Crystal & Case & Theory & Remark & Bond length d(Si-O) [angstrom] & Bond length d(Si-C) [angstrom] & Interatomic distance of the Si-O bond (substrate to adsorbate) [angstrom] \\
\hline
trimethylsilylated α-cristobalite SiO2(101) (2.4 OSiMe3/nm², 2.4 OH/nm²) & surface Si atom (bonded to O and 2 C, and to O of the adsorbate; 1.3 Å below the adsorbate-free surface's top heavy atom) beside reacted CO2 (turned into C2H3O2 (with CH3 from the slab, on Si)), surface concentration Γ = 0.61 nm⁻² & r2SCAN+rVV10 & one of several forms of this termination; other products may be lower & 1.64 & 1.85 & 1.71 \\